First-principles data

TiNbMo4 (Cmmm), (010) surface, 14.3 Å film by DFT (r2SCAN) -> average distance from each atom to its closest neighbor 2.676 Å, distance between the top and bottom atomic planes of the slab 12.46 Å, minimum interatomic distance 2.643 Å
V5Ru2Fe (100) surface (I4/mmm, #139), 4.1 Å film by DFT (r2SCAN) -> average distance from each atom to its closest neighbor 2.367 Å, distance between the top and bottom atomic planes of the slab 2.249 Å, minimum interatomic distance 2.273 Å
Lu2Pt (010) surface (Pnma, #62), 9.2 Å film by DFT (r2SCAN) -> average distance from each atom to its closest neighbor 2.723 Å, distance between the top and bottom atomic planes of the slab 7.395 Å, minimum interatomic distance 2.700 Å
Fe4Pt2Pd3 (100) surface (C2/m, #12), 4.0 Å film by DFT (r2SCAN) -> average distance from each atom to its closest neighbor 2.506 Å, distance between the top and bottom atomic planes of the slab 2.655 Å, minimum interatomic distance 2.425 Å
Sr2Cu6As5 (I4/mmm), (101) surface, 8.2 Å film by DFT (r2SCAN) -> average distance from each atom to its closest neighbor 2.501 Å, distance between the top and bottom atomic planes of the slab 8.338 Å, minimum interatomic distance 2.351 Å
Au3Cu2 (Immm), (001) surface, 22.5 Å film by DFT (r2SCAN) -> average distance from each atom to its closest neighbor 2.666 Å, distance between the top and bottom atomic planes of the slab 21.17 Å, minimum interatomic distance 2.647 Å
Hf6N5 (C2/m), (110) surface, 9.1 Å film by DFT (r2SCAN) -> average distance from each atom to its closest neighbor 2.156 Å, distance between the top and bottom atomic planes of the slab 8.145 Å, minimum interatomic distance 2.074 Å
Al2Te5 (C2/m, #12), sheet, 3 layers by HSE06+D3 -> average distance from each atom to its closest neighbor 2.653 Å, z_max − z_min of the atomic positions 17.97 Å, mean interlayer distance 6.962 Å
Ca2Pd2Bi (100) surface (C2/c, #15), 4.9 Å film by DFT (r2SCAN) -> average distance from each atom to its closest neighbor 2.785 Å, distance between the top and bottom atomic planes of the slab 2.985 Å, minimum interatomic distance 2.784 Å
V5Al3 (100) surface (I4/mmm, #139), 7.3 Å film by DFT (r2SCAN) -> average distance from each atom to its closest neighbor 2.546 Å, distance between the top and bottom atomic planes of the slab 5.781 Å, minimum interatomic distance 2.461 Å
IrF3 (R-3c), (10-10) surface, 5.7 Å film by DFT (r2SCAN) -> average distance from each atom to its closest neighbor 1.939 Å, distance between the top and bottom atomic planes of the slab 5.640 Å, minimum interatomic distance 1.868 Å
Ta2Ru3Al (101) surface (P4/mmm, #123), 5.9 Å film by DFT (r2SCAN) -> average distance from each atom to its closest neighbor 2.494 Å, distance between the top and bottom atomic planes of the slab 4.620 Å, minimum interatomic distance 2.443 Å
Ti2TaSi6 (001) surface (C222, #21), 19.6 Å film by DFT (r2SCAN) -> average distance from each atom to its closest neighbor 2.561 Å, distance between the top and bottom atomic planes of the slab 17.53 Å, minimum interatomic distance 2.515 Å
half-Heusler ZrRuSb (110) surface, 6.6 Å film by DFT (r2SCAN) -> average distance from each atom to its closest neighbor 2.611 Å, distance between the top and bottom atomic planes of the slab 4.552 Å, minimum interatomic distance 2.566 Å
AlBAs2 (P-4m2), (100) surface, 12.8 Å film by DFT (r2SCAN) -> average distance from each atom to its closest neighbor 2.212 Å, distance between the top and bottom atomic planes of the slab 11.99 Å, minimum interatomic distance 2.008 Å
Ba2CN2Br2 (010) surface (C2/m, #12), 11.5 Å film by hybrid DFT (HSE06) -> average distance from each atom to its closest neighbor 2.217 Å, distance between the top and bottom atomic planes of the slab 9.829 Å, minimum interatomic distance 1.226 Å